Calculated properties

Ge diffusion along the Σ5 (210)[001] symmetric tilt grain boundary in fcc Cu by GGA-PBEsol (remark: the same calculation in r2SCAN missed its lab check) => activation energy including any defect formation (along [001]) 0.97 eV, activation energy including any defect formation (along [1-20]) 0.99 eV, activation energy in the easiest direction minus the bulk's -0.91 eV, activation energy in the easiest direction minus the bulk's, plus the segregation energy -1.32 eV
gaseous WClBr, name: bromochlorotungsten by ωB97M-V//ωB97X-D3(BJ) (remark: a ground state's spin is unsure; the ion may have a lower form) => change in the anion's energy on relaxing from the neutral's geometry -0.22 eV